DFT results

Compound & Case & Functional & Remark & Relative enthalpy at 298 K (vs. separated reactants) [kJ mol⁻¹] \\
\hline
product complex of the gas-phase reaction Hf(N(CH3)2)4 + C6H5OH → Hf(OC6H5)(N(CH3)2)3 + HN(CH3)2 & singlet; second reactant: a molecular model of a phenolic hydroxyl; surface modeled: an oxidised carbon mask, or a resist & PBE0-D3(BJ)//ωB97X-D3(BJ) & not checked against measurements & -147.1 \\
encounter complex for gas-phase conversion of ReCl₅ and BH₃ into ReHCl₄ and BH₂Cl by ligand exchange & triplet state & PBE0-D3(BJ)//ωB97X-D3(BJ) & not checked against measurements; strong spin-orbit coupling is left out & -31.9 \\
product complex of the gas-phase ligand exchange Cu(iPr-amd) + SiH2I2 → CuI + SiH2IN(C(CH3)(NCH(CH3)2))(CH(CH3)2) & singlet; iPr-amd: N,N'-diisopropylacetamidinate & r²SCAN-D4//ωB97X-D3(BJ) & not checked against measurements & -271.5 \\
the reactant complex of the gas-phase ligand exchange Rh(EtCp)(chd) + AlH3 → RhH(chd) + AlH2(EtCp) & singlet; chd: 1,3-cyclohexadiene & PW6B95-D3(BJ)//ωB97X-D3(BJ) & not checked against measurements & -58.1 \\
the reactant complex of the gas-phase protolysis CuCl + CH3CH2OH → Cu(CH3CH2O) + HCl & singlet & ωB97M-V//ωB97X-D3(BJ) & not checked against measurements & -121.2 \\
the reactant complex of the gas-phase oxidative addition RhH(PF3)3 + HI → RhH2I(PF3)3 & singlet & r²SCAN-D4//ωB97X-D3(BJ) & not checked against measurements & -47.3 \\
an intermediate of the gas-phase ligand exchange RhCl(CO)2 + BBr3 → RhBr(CO)2 + BBr2Cl & singlet, with both the old and the new bonds & PW6B95-D3(BJ)//ωB97X-D3(BJ) & not checked against measurements & -116.5 \\
product complex of the gas-phase protolysis Ru(CH3)Cp(CO)2 + N2H4 → Ru(NH2NH)(CH3)(CO)2 + CpH & S = 0 & PBE0-D3(BJ)//ωB97X-D3(BJ) & not checked against measurements & 64.0 \\
post-reactive complex in the gas-phase reaction of Rh(CH₂CHCH₂)(CO)₂ with CH₃SH to give Rh(CH₃S)(CO)₂ and CH₃CHCH₂ & S = 0 & PW6B95-D3(BJ)//ωB97X-D3(BJ) & not checked against measurements & -54.7 \\
the reactant complex of the gas-phase oxidative addition Ru(PF3)4 + HCl → RuHCl(PF3)4 & singlet & r²SCAN-D4//ωB97X-D3(BJ) & not checked against measurements & -46.0 \\
the reactant complex of the gas-phase protolysis YCl3 + (CH3)3CNH2 → Y((CH3)3CNH)Cl2 + HCl & singlet & PW6B95-D3(BJ)//ωB97X-D3(BJ) & not checked against measurements & -161.6 \\
initial complex formed between HfCl₂F₂ and HF in the gas phase before protolytic cleavage to HfClF₃ and HCl & S = 0 & PW6B95-D3(BJ)//ωB97X-D3(BJ) & not checked against measurements & -32.0 \\